Calculations on Ti3ZrBi2P2 [P-3m1, #164] (P3m1 ordering, 4% unlike pairs) with PBEsol (remark: doubtful: a label or description may not fit the structure that was computed) yield a formation enthalpy of -0.89 eV per atom. With MN12-SX, we obtain for NaPb4Ta3O12 [Im-3m] (on the lattice of NaBa4Ta3O12) a calculated band-gap energy of 3.65 eV. Calculations on ScCo2C [P6222] (at 2.5 GPa) with r2SCAN yield a volumetric change of -1.173 %. With rev-vdW-DF2, we obtain for TeP2O6F2 [P-3, #147] ((0001) in-plane biaxial strain of +2%) a calculated band-gap energy of 3.56 eV. With HSE06, we obtain for W3MoO12 [I4mm] (+2.4% uniaxial strain along [100]) an energy at which optical absorption first reaches 10 per micrometre of 2.601 eV, a R at 589 nm of 19.05 %, a refractive index at 589 nm of 2.549, a refractive index at 193 nm of 1.995 and an absorption index k at 193 nm of 1.530. With r2SCAN, we obtain for Co4NiCu3 [R-3m, #166] a DOS near E_F (about ±0.2 eV) of 0.827 states/eV per atom, a spin polarisation of the electronic states near the Fermi level of -64.57 % and a max. atomic spin moment m_s of 1.879 μB. With GFN1-xTB (tight binding), we obtain for GaAl4BAs6 [P3m1] a B_0 of 75 GPa. With HSE06, we obtain for Pb3Ge2Sn [I-4m2] (-2.25% biaxial strain in the (001) plane, other dimensions held) a calculated band-gap energy of 0.00 eV.